DFT results

crystal  case  functional  remark  result
O vacancy near the interface of nitrided SiO2 on Si(001)  5.0 Å into the amorphous SiO2 from interface 1, total charge 0, reaction: Si-Si + H2 → Si-H + H-Si  r2SCAN+rVV10  one path at one site in one model; not checked against measurements  ΔEIS vs. neutral site + H2(g) -0.12 eV; apparent reaction barrier measured from the isolated neutral site and gaseous H2 2.23 eV; final-state energy relative to the isolated neutral site and gas-phase H2 0.05 eV
O vacancy near the amorphous SiO2/amorphous InGaZnO4 interface  2.2 Å into the amorphous InGaZnO4 from interface 1, total charge 0, reaction: the O vacancy + H2 → 2 H on its cations  DFT-HSE06  one path at one site in one model; may include a change elsewhere in the stack; not checked against measurements  ΔEIS vs. neutral site + H2(g) 0.45 eV; apparent reaction barrier measured from the isolated neutral site and gaseous H2 1.15 eV; final-state energy relative to the isolated neutral site and gas-phase H2 0.39 eV
a regular Al-O bond near the interface of amorphous Al2O3 on amorphous In3GaZn2O8  0.0 Å into the amorphous Al2O3 from interface 1, total charge 0, reaction: among the atoms of Al-O + H2, a step that breaks In-O, In-O, Zn-O, O-Al, O-Al, Al-O and H-H and forms Ga-H, Ga-O, In-H, Zn-O, Zn-O, O-Al, O-H and Al-O  r2SCAN+rVV10  one path at one site in one model; may include a change elsewhere in the stack; not checked against measurements  ΔEIS vs. neutral site + H2(g) 0.53 eV; final-state energy relative to the isolated neutral site and gas-phase H2 0.88 eV
O vacancy near the amorphous HfO2/amorphous In3GaZn2O8 interface  0.5 Å into the amorphous In3GaZn2O8 from interface 1, total charge 0, reaction: the O vacancy + H2 → 2 H on its cations  DFT-HSE06  one path at one site in one model; not checked against measurements  ΔEIS vs. neutral site + H2(g) 0.44 eV; apparent reaction barrier measured from the isolated neutral site and gaseous H2 1.46 eV; final-state energy relative to the isolated neutral site and gas-phase H2 0.44 eV